{"formula": "rhombohedral B2 In1 Lu1 O6", "sg": "R3̄, No. 148", "xc": "mBJ", "calculated bandgap [eV]": 5.85}
{"formula": "tetragonal diplatinum silicide", "case": "under uniaxial strain of +1% in the [001] direction", "xc": "HSE06", "mean density of states in a window of roughly ±0.2 eV centred on EF [states/eV per atom]": 0.201, "mean Fermi speed [10⁵ m/s]": 12.90, "elastic strain energy [meV per atom]": 0.944, "σ (uniaxial, tension positive) [GPa]": 1.778}
{"formula": "YTeF", "sg": "P4/nmm", "xc": "HSE06", "formation energy per atom [eV per atom]": -2.16}
{"formula": "tetragonal Ag2 Cu1 In1", "sg": "P4/mmm, No. 123", "xc": "PBEsol", "B0 [GPa]": 112}
{"formula": "orthorhombic Au1 Bi1 Cs1 Rb1", "sg": "Ama2, No. 40", "xc": "r2SCAN+D3(BJ)", "remark": "doubtful: it includes the strain energy of another functional's geometry", "formation energy per atom [eV per atom]": -0.52}
{"formula": "orthorhombic ordered Sr₂Sb₀.₂₅As₀.₇₅", "sg": "Amm2, No. 38", "xc": "PBEsol", "B0 [GPa]": 32}
{"formula": "rhombohedral Cd2 O6 Sr1 Te1", "sg": "R3̄, No. 148", "xc": "GW (G0W0@HSE06)", "calculated bandgap [eV]": 3.90}
{"formula": "Be3HgS2Se2", "sg": "Fmm2", "xc": "r2SCAN", "volume [Å3/atom]": 18.3}